First-principles data

Task: estimate the DD-PBE0 on HSE06 geometries result for a lutetium-for-hafnium substitution next to a titanium-for-hafnium substitution (LuHf–TiHf) in monoclinic hafnium oxide (charge +1, spin 1, about C1 symmetry, nucleus: Hf with 7 O at 2.03 to 2.21 Å, 4.46 Å from the atom with the most spin) (remark: hardly checked against measurements for such a metal; the isotropic part lacks core polarization).
Answer: ¹⁷⁷Hf Fermi contact hyperfine interaction -9.29 MHz and ¹⁷⁷Hf anisotropic hyperfine parameter b (A∥ = a + 2b) 0.58 MHz